Simulation summary

Calculations on Si$_3$CSn$_2$ in Imm2 (under biaxial strain of +0.75% in the (100) plane) with rVV10 yield a density of electronic states g(E) within roughly 0.2 eV on either side of the Fermi level of 0.165 states/eV per atom.